First-principles data

compound & space group & system & method & remark & log10 of the oxygen solubility (atoms per host atom) at 100 °C & log10 of the oxygen solubility (atoms per host atom) at 400 °C & log10 of the oxygen solubility (atoms per host atom) at 800 °C \\
\hline
tetragonal Nb4N3 & No. 139 & oxygen at an interstitial site (O_i), O takes a site of N and pushes that atom out, under 1 bar each of H2O and H2, if no compound forms & DFT-r2SCAN & not checked against measurements; the lowest interstitial has a host atom off its site, which may take a high barrier to reach; in the undisturbed crystal it would dissolve less, bind to vacancies more strongly and perhaps move faster; beyond the dilute limit, so only a formal value & 2.9 & 0.8 & 0.0 \\
NbN & P-6m2 & interstitial O, under 1 bar each of H2O and H2, if no compound forms & r2SCAN+rVV10 on rescaled r2SCAN geometries & not checked against measurements & -35.3 & -20.8 & -13.9 \\